{"compound": "Ga2SrP2", "space_group": "P63/mmc, no. 194", "method": "PET-OMAD-S+D3(BJ) (machine-learned potential)", "average volume per atom [Å^3/atom]": 21.1}
{"compound": "RuScNa2O6", "space_group": "Fm-3m, no. 225", "method": "LDA", "electronic density of states near the Fermi level (within about 0.2 eV) [states/eV per atom]": 0.304}
{"compound": "CuRu4", "space_group": "I4/m, no. 87", "method": "LDA", "electronic density of states near the Fermi level (within about 0.2 eV) [states/eV per atom]": 1.282}
{"compound": "Pb3SiSe", "space_group": "Imma, no. 74", "system": "with the lattice vectors of Ba3SiSe", "method": "HSE06", "calculated band gap Eg [eV]": 0.00}